Simulation summary

| formula | functional | binding energy [meV/Å²] | spacing [Å] | interface dipole [eV] |
|---|---|---|---|---|
| CaFI/MoSTe van der Waals heterostructure | r²SCAN+rVV10 | 12.6 | 3.95 | -0.0557 |